DFT results

orthorhombic niobium molybdenum tantalum sulfide NbMoTa2S8 (space group Pmmm, #47) | PBE | density of states within about 0.4 eV of the Fermi energy 0.560 states/eV per atom | spin polarization ratio near the Fermi energy 2.62 % | maximum spin magnetic moment on a single atom 0.517 μB
trigonal Pt3SSe5 (space group P3m1, #156) | PBE+D3(BJ) | density of states within about 0.4 eV of the Fermi energy 0.243 states/eV per atom
MnFe2Pt2Ni7 (space group Pmm2) | PBE | density of states within about 0.4 eV of the Fermi energy 0.804 states/eV per atom | spin polarization ratio near the Fermi energy -38.28 % | maximum spin magnetic moment on a single atom 3.481 μB
orthorhombic hafnium tungsten oxide HfWO4 (space group Cmmm, #65), Sb_W, 12.5% Sb doping, -1% biaxial strain in the (001) plane ({001} in the parent tetragonal cell) | PBE | density of states within about 0.4 eV of the Fermi energy 0.525 states/eV per atom
NiSe2 (space group Pa-3) | PBE | density of states within about 0.4 eV of the Fermi energy 0.596 states/eV per atom
monoclinic molybdenum rhenium sulfide MoReS4 (space group C2/m, #12) | PBE+D3(BJ) | density of states within about 0.4 eV of the Fermi energy 0.413 states/eV per atom
monoclinic C2HfN6Zr7 (space group Pm, #6) | PBEsol | density of states within about 0.4 eV of the Fermi energy 0.281 states/eV per atom | mixing energy relative to Hf4CN3 and Zr4CN3 in the R-3m structure 1.689 meV/atom
rock salt zirconium monocarbide (space group Fm-3m, #225), V_C⁰, 32-atom simulation cell | PBE | density of states within about 0.4 eV of the Fermi energy 0.226 states/eV per atom
IrCu6Al (space group R-3m), Sn substituting for Al, 1 in 4 | SCAN | density of states within about 0.4 eV of the Fermi energy 0.480 states/eV per atom
tetragonal barium silver arsenide BaAg2As2 (space group I4/mmm, #139), V_As⁰, 25-atom simulation cell | PBE | density of states within about 0.4 eV of the Fermi energy 0.342 states/eV per atom
monoclinic tantalum tungsten silicide TaWSi4 (space group C2/m, #12) | r²SCAN+rVV10 | density of states within about 0.4 eV of the Fermi energy 0.230 states/eV per atom
Ru2GeSi (space group P4/mmm) | PBEsol | density of states within about 0.4 eV of the Fermi energy 0.193 states/eV per atom
Ti3NbSi4 (space group Pmmm) | PBE | density of states within about 0.4 eV of the Fermi energy 0.611 states/eV per atom
InBP2 (space group R3m), neutral In vacancy, 28-atom cell | r2SCAN | density of states within about 0.4 eV of the Fermi energy 0.151 states/eV per atom
orthorhombic platinum nickel silicide PtNiSi2 (space group Pmn2_1, #31) | PBEsol | density of states within about 0.4 eV of the Fermi energy 0.295 states/eV per atom
tetragonal lithium iron arsenide (space group P4/nmm, #129), Ge_As, 1 out of 8 | PBEsol | density of states within about 0.4 eV of the Fermi energy 0.618 states/eV per atom | spin polarization ratio near the Fermi energy -28.10 % | maximum spin magnetic moment on a single atom 1.111 μB
tetragonal Ti4Nb3Al9 intermetallic (space group P4/mmm, #123), Mn_Ti (site 2 of 3), 1 out of 8 | optB88-vdW | density of states within about 0.4 eV of the Fermi energy 0.616 states/eV per atom | spin polarization ratio near the Fermi energy -4.20 % | total spin magnetic moment of the cell 1.943 μB | maximum spin magnetic moment on a single atom 2.567 μB
ZrSi2-type hafnium disilicide | optB86b-vdW | density of states within about 0.4 eV of the Fermi energy 0.276 states/eV per atom
tetragonal CoAl6 intermetallic (space group I4/mmm, #139) | LDA | density of states within about 0.4 eV of the Fermi energy 0.439 states/eV per atom
cubic hafnium zirconium nitride Hf3ZrN4 (space group Pm-3m, #221) | LDA | density of states within about 0.4 eV of the Fermi energy 0.300 states/eV per atom
hexagonal tungsten tantalum sulfide WTaS4 (space group P-6m2, #187), Br_S (next to 3 Ta), 1 out of 16 | SCAN | density of states within about 0.4 eV of the Fermi energy 0.227 states/eV per atom
trigonal AlAsGaN (space group P3m1, #156), P_As, 1 out of 9 | PBE | density of states within about 0.4 eV of the Fermi energy 0.130 states/eV per atom
Sn9Si7 (space group Cmm2) | revPBE | density of states within about 0.4 eV of the Fermi energy 0.069 states/eV per atom
trigonal S3SeWZr (space group P3m1, #156), V_W⁰, 24-atom simulation cell | GFN1-xTB (tight binding) (remark: doubtful: it relaxed to a cell whose proportions differ from the given one's by over 8%) | density of states within about 0.4 eV of the Fermi energy 0.621 states/eV per atom